With DFT (PBEsol), we obtain for NaTlFe₂O₄ (C2, #5) a largest local magnetic moment (spin contribution) of 3.032 μ_B.

Calculations on HfV₂C₂ (Immm, #71) with DFT-LDA yield an enthalpy of formation of -0.71 eV atom⁻¹.

Calculations on TiRu₂RhAl₂ (P4mm, #99) with DFT (PBEsol) yield a bulk resistivity at room temperature of 8.3 μΩ·cm.

Calculations on WTiSi₄ (P4/nmm, #129) with r2SCAN meta-GGA yield a theoretical bandgap of 0.00 eV.

With r2SCAN meta-GGA, we obtain for GaHBr (Immm, #71) a lowest q = 0 optical phonon frequency ν_opt (minus sign if imaginary) of 30.19 cm⁻¹, a mean electronic dielectric constant ε_∞ of 3.902 and a zero-frequency electronic refractive index (directional average) of 1.975.

With r2SCANh, we obtain for GaB₂P₃ (P3m1, #156) ((0001) in-plane biaxial strain of -1.6%) a strain energy of 7.527 meV atom⁻¹ and an average of the two in-plane principal stresses (tension taken as positive) of -5.222 GPa.

Calculations on Zr₂NiGe (P2₁/m, #11) with PBEsol+DMFT yield a theoretical bandgap of 0.00 eV.

Calculations on Rb₂TeS₂F₄ (C2/m, #12) with r2SCAN+D4 yield a highest Γ-point phonon frequency of the simulation cell of 472.5 cm⁻¹.

With PET-MAD-S 1.6 (machine-learned potential), we obtain for chalcopyrite-type ZnGeP₂ (+2.25% shear, axes [100] and [001]) a strain energy of 1.860 meV atom⁻¹ and a shear component of the stress tensor of 1.354 GPa.

With PET-OMat-S (machine-learned potential), we obtain for Sc₃Pd₂Zn (P4/mmm, #123) (remark: without LO-TO splitting) a highest optical phonon frequency at Γ of 243 cm⁻¹.

Calculations on Ta₃Pb (Cmmm, #65) with DFT (PBEsol) yield a lattice parameter along the a axis of 6.260 Å, a length of lattice vector b of 6.451 Å, a cell length c of 3.703 Å, a ρ_calc of 16.66 g/cm^3, an avg. NN distance r_NN of 2.912 Å and an average bond length from Pb to its 12 closest atoms of 3.000 Å.

Calculations on Nb2PtAl3 (Cmmm) (+2% biaxial strain in the (001) plane) with r2SCAN meta-GGA yield a mean atomic volume of 16.1 A^3/atom.